Formula, Symmetry, Case, Method, Remark, Result
a Si dangling bond (backed by two O and one Si) near the interface of SiO2 on Si(001) (model 2), -, "0.9 Å into the amorphous SiO2 from interface 1, total charge 0, reaction: Si-H + HCl → Si-Cl + H2", r2SCAN meta-GGA, one path at one site in one model; not checked against measurements, energy of the initial state relative to the neutral passivated site alone and HCl in the gas -0.11 eV; energy of the transition state relative to the neutral passivated site alone and HCl in the gas 1.33 eV; energy of the final state relative to the neutral passivated site alone and HCl in the gas -0.06 eV; reaction energy from separated reactants to separated products -0.76 eV
amorphous InGaZnO4 quenched at 3 K/ps, -, "O atom (bonded to 2 In and 2 Zn at 1.97 to 2.18 Å), defect-free, melt-quenched sample 3", r2SCAN with semicore states, such values missed their lab check; a learned potential made the glass, quadrupole coupling C_Q of ¹⁷O -1.96 MHz
amorphous In-Zn oxide (In:Zn = 1:1), -, "O atom (bonded to 3 In and 1 Zn; 3.03 Å from the defect) at interstitial H (charge -1; as a hydroxyl; nearest metals In at 2.3 Å, In at 2.7 Å, Zn at 2.8 Å, In at 2.8 Å and Zn at 3.0 Å)", r2SCAN meta-GGA, "not checked against measurements; a learned potential made the glass; it may ionize in a larger cell; metals trap two of the electrons, and in HSE06 such forms are almost never as stable as charge +1; includes a lasting rearrangement of the glass; without the cell's charged background, about 0.2 eV higher per unit of positive charge; with the core hole its sign may differ", initial-state O 1s binding-energy shift (relative to its element's mean in the defect-free film) 0.41 eV; initial-state O 1s binding-energy shift (relative to the same atom without the defect) 0.13 eV
amorphous indium gallium zinc oxide with an atomic ratio of In:Ga:Zn = 1:4:1, -, "O atom (bonded to 4 Ga at 1.97 to 2.12 Å), defect-free, melt-quenched sample 2", LAK on r2SCAN geometries, such values missed their lab check; a learned potential made the glass, quadrupole coupling C_Q of ¹⁷O 4.00 MHz
β-trisilicon tetranitride, -, "Ag dopant on a Si site (AgSi), lowest-energy structure taken separately for each charge", r2SCAN meta-GGA, not checked against measurements, transition level above valence band (-1/-2) 1.53 eV; pressure coefficient of the transition level's height above the valence band (-1/-2) 12 meV/GPa; pressure coefficient of the transition level's depth below the conduction band (-1/-2) 3 meV/GPa
bare (0001)-oriented ruthenium surface, -, "C atom (in C12H13Ru; bonded to H, 2 C and Ru; C-C 1.42 to 1.46 Å, C-Ru 2.39 Å; one of 6 alike) of reacted (benzene)(1,3-cyclohexadiene)ruthenium (split into C12H13Ru (on Ru) and H (on Ru)), surface coverage 0.99 nm⁻²", PBEsol ΔSCF on r2SCAN+rVV10 geometries, "its lab check passed, but had no case like this; other products may be lower", "core-level C 1s binding energy (from the Fermi level, calibrated to one measured line) 284.33 eV"
zinc monoxide, -, "H–Ag defect pair (H(i)–Ag(Zn)), charge 0, Cs symmetry, local vibrational mode: the highest of 4, mainly a stretch of O-H", HSE06 at r2SCAN's lattice, -, harmonic wavenumber 3567 cm-1
one B atom replacing one Al atom 4.7 Å under the Al-terminated (001) face of theta-phase CuAl2, -, B displaced from the lattice site after relaxation, RPBE on rescaled rev-vdW-DF2 geometries, "the same calculation in rev-vdW-DF2 missed its lab check on pure metals; run without spin, though it may be magnetic", "substitution energy (B taken from gaseous BH3 minus 3/2 H2, Al returned to solid Al) 1.09 eV"
the gas-phase dissociative electron attachment e⁻ + Mo(PF3)5 → Mo(PF3)4⁻ + PF3, -, -, B2GP-PLYP-D3(BJ)//ωB97X-D3(BJ), not checked against measurements, thermochemical threshold energy at 0 K -0.53 eV
ZrNbP, Pnma, "r2SCAN structure, axes b < a < c", r2SCAN + SOC + Boltzmann transport with a constant relaxation time, the same calculation in r2SCAN missed its lab check on Hall coefficients for a constant mean free path, ordinary weak-field Hall coefficient at 295 K (negative if electron-like) (field along a) -2.75 ×10⁻¹⁰ m³/C; ordinary weak-field Hall coefficient at 295 K (negative if electron-like) (field along b) -7.86 ×10⁻¹⁰ m³/C; ordinary weak-field Hall coefficient at 295 K (negative if electron-like) (field along c) -8.80 ×10⁻¹⁰ m³/C; ordinary weak-field Hall coefficient at 295 K (negative if electron-like) (averaged over directions) -6.47 ×10⁻¹⁰ m³/C
amorphous indium gallium zinc oxide with an atomic ratio of In:Ga:Zn = 1:1:2, -, "Ga atom (bonded to 4 O; 3.74 Å from the defect) (the lower in coupling of 2 such) at an O vacancy holding one H (charge +1; as H on metal; the missing O was bonded to 1 In and 2 Zn; nearest metals Zn at 1.8 Å, Zn at 1.9 Å, In at 2.8 Å, Zn at 2.8 Å and Zn at 3.3 Å)", r2SCAN meta-GGA, such values missed their lab check; a learned potential made the glass, quadrupole coupling C_Q of ⁷¹Ga -13.8 MHz; field-gradient asymmetry η 0.60
CuAu-I ordered InGaAs2, P-4m2, "vacancy of In next to interstitial H, an ordered alloy, in its lowest form at each charge", HSE06 hybrid DFT, not checked against measurements, "relaxation volume (charge -2, Fermi level at the valence band top) -17.9 Å³; relaxation volume (charge -2, Fermi level at the conduction band bottom) -51.1 Å³; slope of the formation energy with tensile biaxial strain in the (001) plane (charge -2, Fermi level at the valence band top) 174 meV/%; slope of the formation energy with tensile strain under uniaxial stress along [100] of the tetragonal cell (charge -2, Fermi level at the valence band top, minimum over orientations) 77 meV/%; slope of the formation energy with tensile strain under uniaxial stress along [100] of the tetragonal cell (charge -2, Fermi level at the valence band top, maximum over orientations) 94 meV/%"
rutile SnO2, P42/mnm, "interstitial Co, with the pure elements as reservoirs", rev-vdW-DF2 with HSE06 band edges, a lower state may be missing; an unsure finite-size correction; not checked against measurements, formation energy with Fermi level in mid gap -0.33 eV; most stable charge with Fermi level in mid gap 3 e
"N-doped amorphous In-Zn-O (one N_O, In:Zn = 2:1)", -, "at an O site with original Zn–O bonds of 2.07 and 2.10 Å and In–O bonds of 2.17 and 2.32 Å, EF at the CBM, referenced to ½N2 and ½O2", r2SCAN meta-GGA, "a learned potential made the glass; not checked against measurements, and a related check on crystals missed; one site in one model", formation energy (charge +1) 5.13 eV
"imidazole adsorbed on dried amorphous SiO2, with strained, exposed Si and 1.4 free OH per nm²", -, "molecular adsorbate, areal density 0.69 nm⁻²", r2SCAN+rVV10, "one small patch, and a learned potential made the glass; the surface is metastable, as it has a lower form", deformation energy of the surface 1.15 eV; deformation energy of the adsorbate 0.09 eV; interaction energy of the deformed adsorbate and surface -3.20 eV; nonlocal dispersion term of the adsorption energy -0.24 eV
(111) facet of CdF2, -, "reaction Cd(hfac)2* → Cd vacancy + Cd(hfac)2(g) at a top Cd atom (originally bonded to 7 F), simulation cell with a 1.50 nm² cross-section parallel to the surface", HSE06-D3(BJ)//r2SCAN+rVV10, not checked against measurements, desorption energy of the etch product 3.17 eV